Within r2SCAN, orthorhombic Ge6TaV2 (C222, #21) (at the lattice parameters of TaNb2Ge6) is found to have a mean distance to the nearest neighbour of 2.653 Å and a mean distance from the V site to its 10 nearest neighbours of 2.785 Å.

rhombohedral Ga2In2S3Se (R3m, #160) was studied in rVV10 (remark: without LO-TO splitting), where its highest zone-center phonon equals 300 cm⁻¹.

Within AM05, In3Al2P4As (R3m) (remark: doubtful: it includes the strain energy of another functional's geometry) is found to have a formation energy of -0.30 eV per atom.

Within PBEsol, Y3PTe2 (P-3m1) (remark: without LO-TO splitting) is found to have a highest zone-center phonon of 303 cm⁻¹.

rocksaline MgMoN2 (uniaxially strained by +1% along [0001]) was studied in r2SCAN (remark: without LO-TO splitting), where its highest zone-center phonon equals 784 cm⁻¹.

Within PBEsol, rhombohedral ordered MoS1.75Te0.25 (R3m, #160) is found to have a formation energy of -0.69 eV per atom.

Within HSE06, Al5BN6 (P31m) (+3% uniaxial strain along [0001]) is found to have a calculated band gap of 5.87 eV.

trigonal NWZr (P31m, #157) was studied in MACE-MPA-0 (machine-learned potential), where its shear modulus (Hill average) equals 65.20 GPa, its Young's modulus (Hill average) equals 174.8 GPa, its elastic constant C11 equals 263.1 GPa, its elastic constant C12 equals 149.4 GPa, its elastic constant C13 equals 141.2 GPa and its elastic constant C33 equals 253.8 GPa.